Calculated properties

formula & symmetry & system & method & remark & result \\
\hline
ScAl & Pm-3m & Ir diffusion via vacancies, replacing aluminum, with an aluminum-site vacancy as its partner & PBEsol on r2SCAN geometries & not checked against measurements; the whole cell distorts, so it may depend on the cell's size; an upper bound; activation energies built on it missed their lab check & migration barrier in all three dimensions 2.76 eV; energy of the highest solute–vacancy exchange transition state above the lowest-energy solute–vacancy pair 2.57 eV \\
(001)-oriented ferroelectric PbTiO3 film (P4mm) sandwiched between short-circuited VN(001) electrodes & - & 16 cation planes thick, ending in TiO2 below and PbO above, rock-salt VN strained to fit the film, abrupt single-domain model, polarized away from the top interface, planes counted from the interface that the polarization points away from & r2SCAN+rVV10 & not checked against measurements; the electrode is strained by up to 5.3% & polar cation–anion offset (out of plane, cation plane no. 13) 0.36 Å; polar cation–anion offset (out of plane, cation plane no. 14) 0.25 Å; polar cation–anion offset (out of plane, cation plane no. 15) 0.29 Å; polar cation–anion offset (out of plane, cation plane no. 16) 0.14 Å \\
pristine Ir(111) & - & band of the umbrella of CH3 bonded to N (mixed with the antisymmetric deformation of CH3 bonded to N; 7 modes per cell) at the reacting site after the step Hf(NMe2)4 → Hf(NMe2)3* + NMe2*, supercell cross-section 1.0 nm² & r2SCAN+rVV10 & the product may have lower forms & band composition (share of the assigned motion) 78 % \\
alpha-Al2O3 & R-3c & C on O's site next to La on Al's site, charge +1, spin 1/2, about C1 symmetry, nucleus: C with 1 O at 1.45 Å, 3 Al at 1.94 to 2.26 Å and 1 La at 2.38 Å, part of the defect and with the most spin & HSE06 & this charge is never the stable one & ¹³C Fermi contact term a 54.3 MHz; dipolar part of the ¹³C hyperfine interaction, (A∥ − A_iso)/2 62.8 MHz; N↑ − N↓ in the atom's Voronoi cell 0.596 electrons; s-projected spin magnetization within the atom's PAW sphere 0.019 electrons; p-projected spin magnetization within the atom's PAW sphere 0.335 electrons \\